Simulation summary

With r2SCAN meta-GGA, we obtain for an O vacancy near the interface of amorphous La2O3 on amorphous SiO2 (3.3 Å into the amorphous SiO2 from interface 1, at a site bonded to 2 Si) (remark: one site in one model; not converged with the cell's size; the same calculation in HSE06 missed its lab check) a (0/-2) charge transition level above the a-La2O3 VBM of 3.15 eV. With r2SCAN meta-GGA, we obtain for interstitial-type H defect near the boundary of non-crystalline La2O3 on non-crystalline HfO2 (site in a-HfO2 at 2.6 Å from interface no. 1, bound to 1 O in the +1 state and to 1 Hf plus 2 La in the -1 state) (remark: one site in one model; a metastable level in HSE06; the H stays a proton, with its electrons on the stack's own atoms; not converged with the cell's size; a charge may be bound only by the small cell; the same calculation in HSE06 missed its lab check) a (+1/0) charge transition level above the a-La2O3 VBM of 3.53 eV.